Nb$_{2}$CIn MAX phase (No. 194), Ti dopant on a Nb site (Ti$_{\mathrm{Nb}}$), site fraction 1/16 by r2SCAN+SOC => density of states within about 0.4 eV of the Fermi level 0.423 states/eV per atom
ordered Ga$_{0.5}$Al$_{0.5}$N (No. 156), (11$\bar{2}$0) surface plane, 7.9 Å thick by GGA-PBE => electron affinity 3.64 eV
SrTiO$_{2}$Se (No. 99), neutral missing Se atom (V$_{\mathrm{Se}}$), pure-element reservoirs, 30-atom supercell by SevenNet-0 (machine-learned potential) => defect formation energy 2.27 eV
Y$_{2}$ScInN$_{4}$ (No. 166), (11$\bar{2}$0) surface plane, 5.1 Å thick by GGA-PBE => electron affinity 3.00 eV
Ni$_{3}$CuAl$_{4}$ (No. 166), Ga dopant on an Al site (Ga$_{\mathrm{Al}}$) (14-fold site), x_Ga = 6.25% by GGA-PBE => density of states within about 0.4 eV of the Fermi level 0.328 states/eV per atom
CoPtGeSi (Pmn21) by PW91 => density of states within about 0.2 eV of the Fermi level 0.231 states/eV per atom
FePtNi (No. 156), (11$\bar{2}$0) surface plane, 4.0 Å thick by DFT-LDA => work function 4.71 eV
rutile-type ZrO$_{2}$, (100) surface plane, 9.8 Å thick by HSE06@PBE => computed band gap 5.88 eV [experiment: bulk ZrO2 (phase not stated): band gap 5.7 eV (approximate)]
ScInN2 (I41/amd) by revTPSS => computed widest gap near the Fermi level 1.551 eV, computed gap between filled and empty levels 1.551 eV
ordered ZnS$_{0.5}$Se$_{0.5}$ (No. 160), (11$\bar{2}$0) surface plane, 4.0 Å thick by GGA-PBE => ionization potential 5.98 eV
YTaO$_{4}$ (No. 14), (010) surface plane, 7.4 Å thick by revTPSS (remark: doubtful: it includes the strain energy of another functional's geometry) => surface energy 1.04 J/m²
SnGe (F-43m), Ga substituting for Sn, 1 in 16 by GGA-PBE => substitution energy -0.02 eV
AlGaNAs (No. 156), Ge dopant on an Al site (Ge$_{\mathrm{Al}}$) (4-fold site), x_Ge = 12.5% by GGA-PBEsol => lattice constant a 3.565 Å, lattice constant c 11.92 Å, mean distance from the doped site to its nearest neighbour 1.943 Å, change in volume per atom 0.836 %
ordered Sn$_{0.2}$Si$_{0.3}$Ge$_{0.5}$ (No. 8), neutral Si on the Sn site (Si$_{\mathrm{Sn}}$) (next to 4 Ge), pure-element reservoirs, 30-atom supercell by PET-OMAD-S (machine-learned potential) => defect formation energy -0.24 eV
LaLuO$_{3}$ (No. 156), (11$\bar{2}$0) surface plane, 5.6 Å thick by GGA-PBE => electron affinity 1.50 eV
4H-Ge, (0001) surface plane, 13.3 Å slab, dangling bonds saturated with H by r2SCAN meta-GGA (remark: doubtful: it includes the strain energy of another functional's geometry) => surface energy relative to the bulk and H2 molecules 0.265 J/m²